Computed values

formula; space group; method; result
RuCoW8Ta10; I4/mmm; SevenNet-l3i5 (machine-learned potential); formation enthalpy -0.16 eV/atom
Sn3Pb4S6Se; Cm; PBEsol; "calculated max. energy gap near EF 0.254 eV; calculated HOMO-LUMO gap 0.254 eV"